Calculated properties

With HSE06 (partly with r2SCAN force constants) + T-matrix and Boltzmann transport, we obtain for Ta in an interstitial position in 4H-silicon carbide (4H polytype, charge +3, no free-carrier scattering, 1e20 defects/cm³, averaged over directions) (remark: the same calculation in r2SCAN missed its lab check on dopants that give free carriers; the defect's scattering is probably a little low; from a small supercell, whose images affect the defect strongly) a lattice thermal conductivity at 300 K with defect scattering from force-constant changes only (defect mass neglected) of 213 W m⁻¹ K⁻¹.
Calculations on an Er-for-Hf substitution in monoclinic hafnium oxide (charge -1, no free-carrier scattering, averaged over directions) with r2SCAN + T-matrix and Boltzmann transport (remark: this method missed its lab check on dopants that give free carriers; the defect's scattering is probably a little low; the host's anharmonic force constants fit less well than usual) yield a kL (300 K, defect conc. 1e17 cm⁻³) of 13.0 W m⁻¹ K⁻¹, a κL at 300 K with 1 × 10¹⁸ defects/cm³ of 13.0 W m⁻¹ K⁻¹, a 300 K lattice thermal conductivity at a defect density of 1E19 cm-3 of 13.0 W m⁻¹ K⁻¹, a lattice thermal conductivity at 300 K for a defect concentration of 1 × 10²⁰ cm⁻³ of 12.6 W m⁻¹ K⁻¹ and a lattice thermal conductivity (LTC) with 1 × 10^21 defects/cm^3 at T = 300 K of 10.3 W m⁻¹ K⁻¹.
Calculations on a C-for-O substitution in zinc oxide (charge +4, C relaxed off the site, like an interstitial beside a vacancy, no free-carrier scattering, 1e20 defects/cm³, averaged over directions) with HSE06 (partly with r2SCAN force constants) + T-matrix and Boltzmann transport (remark: the same calculation in r2SCAN missed its lab check on dopants that give free carriers; from a small supercell, whose images affect the defect strongly; rough, as an atom is too loosely held to be harmonic; the force constants are rough) yield a phonon thermal conductivity at 300 K with the defect's mass mismatch but unchanged force constants of 54.1 W m⁻¹ K⁻¹.